{"compound": "trigonal SrAl2Si2", "space_group": "P-3m1", "method": "vdW-DF-C09", "volume [Å³/atom]": 22.4}